Crystal & Symmetry & System & Method & Result \\
\hline
SnCN2H5I2Br & Pm, #6 & - & DFT-LDA & enthalpy of formation -0.61 eV/atom \\
HfZrS4 & I-4m2, #119 & (100) surface plane, thickness t = 5.1 Å & GGA-PBEsol & IP 6.26 eV \\